DFT results

## wurtzite zinc monoselenide (space group P6<sub>3</sub>mc)
PET-MAD-S 1.6 (machine-learned potential) results
G<sub>Hill</sub>: 28.50 GPa
isotropic Young's modulus in the Voigt–Reuss–Hill (VRH) scheme: 73.89 GPa
elastic constant C<sub>11</sub>: 100.7 GPa
elastic constant C<sub>12</sub>: 43.34 GPa
elastic constant C<sub>13</sub>: 34.90 GPa
elastic constant C<sub>33</sub>: 116.9 GPa
measured: ZnSe (F-43m): shear modulus 28.5 GPa (polycrystal), Young's modulus 66 GPa (single crystal)

## Hf2MoN3 (space group P-3m1), on the lattice of Hf2ZrN3
r²SCAN results
density of states N(E) averaged over approximately E<sub>F</sub> ± 0.2 eV: 0.465 states/eV per atom